First-principles data

1. FeV2O4 (Fd-3m, #227): r2SCAN+U net spin moment 0.00 μB per atom [experiment: saturation moment per atom = 0.151 μB (spinel)]
2. CeHg2Bi (P4/mmm, #123): r2SCAN crystal density 11.26 g/cc, energy relative to the most stable decomposition products 50 meV per atom, cohesive energy per atom 2.34 eV/atom, DOS at EF 0.50 per eV per atom
3. Zn2GeSiN4 (P21): r2SCAN crystal density 5.53 g/cc, energy relative to the most stable decomposition products 6 meV per atom, cohesive energy per atom 4.48 eV/atom
4. RbTlTiO3 (Cmcm): r2SCAN+rVV10 shear modulus G 15 GPa, Young's modulus of elasticity 41 GPa
5. Ho3N2 (P-3m1, #164), (10-13)-oriented surface: r2SCAN surface energy 1.25 J m⁻²
6. InSe2 (P21/c): strained cells' stresses (r2SCAN+rVV10) P-wave modulus (AMSET input) 53 GPa
7. La2Zn3Al6 (P-62m): r2SCAN formation enthalpy -0.42 eV/atom
8. Cd2ZnSe3 (Imm2): r2SCAN+rVV10 lattice thermal conductivity along the most conductive direction at room temperature (BTE, r2SCAN) 5.55 W/m-K
9. Cu2MgSiTe4 (I-42m, #121): HSE06 theoretical VBM–CBM gap 1.56 eV
10. Ta5W4 (I4/mmm): Eliashberg theory (on r2SCAN's linear response, with PBEsol's spin-orbit correction) Sommerfeld coefficient γ (r2SCAN, SOC-corrected where applicable) 22.28 mJ/(mol K²), anisotropic Eliashberg Tc (r2SCAN, with any spin-orbit correction) 0.4 K, electron-phonon coupling constant 0.41, isotropic Migdal–Eliashberg critical temperature 0.3 K, clean-limit London penetration depth (r2SCAN, with any spin-orbit correction) 41 nm, clean-limit coherence length (r2SCAN, with any SOC correction) 1643 nm
11. Fe5B2 (C2/c, #15), (11-1)-oriented surface: r2SCAN work function Φ 4.28 eV
12. La2MgPtO6 (P21/c, #14), temperature: 900, carriers: electrons, doping: 19: r2SCAN's bands with HSE06's correction to the gap (with spin-orbit coupling) theoretical electronic band gap Eg with SOC included 3.87 eV
13. La4B2N5 (C2/m): isotropic Eliashberg theory in r2SCAN isotropic Migdal–Eliashberg critical temperature 0.0 K
14. La2PtSi2 (C2/m), (20-1) surface: r2SCAN work function Φ 2.17 eV
15. Ga3BN4 (Cm, #8), start: r²SCAN, carriers: holes: G0W0 from r2SCAN, with spin-orbit coupling where it matters, averaged at 300 K, over all directions average hole effective mass (G0W0) 0.79 mₑ
16. GaThSbO6 (P312, #149): r2SCAN shear modulus G 72 GPa, Young's modulus of elasticity 191 GPa
17. indium metaphosphate (InP3O9) (Cc, #9): r2SCAN dh 3.59 pC/N, maximum shear piezoelectric coefficient 6.7 pC/N, highest piezoelectric coupling k² for thickness-shear vibration 2.7 %
18. ordered Ba0.5Ca0.5TiO3 (Amm2, #38): HSE06 theoretical direct band gap 4.52 eV, crystal density 4.80 g/cc, energy relative to the most stable decomposition products 22 meV per atom
19. Ba2PdO3 (Immm, #71): r2SCAN+rVV10 crystal density 6.88 g/cc, energy relative to the most stable decomposition products -67 meV per atom, cohesive energy per atom 5.16 eV/atom
20. Ba5Al6O14 (Cmc21, #36): an optimally tuned hybrid with spin-orbit coupling theoretical VBM–CBM gap 6.66 eV
21. Fe3Ni (Cmmm), (111) surface: r2SCAN surface energy 2.55 J m⁻²
22. ZrPd6Cu (P4/mmm): r2SCAN, for the best-conducting or the mean polarisation (remark: above a zero of ε1 at 1.44 eV that is too damped to count) lowest plasmon excitation energy (polarization-averaged or polarized along the best-conducting direction) 9.27 eV
23. Ca4MnO5 (C2/m, #12): r2SCAN+U formation enthalpy -3.01 eV/atom
24. Cs2GeSe3 (C2/m, #12), bands: hse06, direction: fastest, kelvin: 300, field: 20, length: 50, alpha: 0.52: ensemble Monte Carlo (on r2SCAN's valleys corrected by HSE06, with an input set by hand) (remark: with an input chosen by hand) electron drift velocity at 20 kV/cm 0.0135 10⁷ cm/s, ensemble-averaged electron energy at a field strength of 20 kV/cm 0.041 eV, mean electron velocity over the first 50 nm of travel (E = 20 kV/cm) 0.01 10⁷ cm/s, Monte Carlo electron mobility along the field 7 cm2/V·s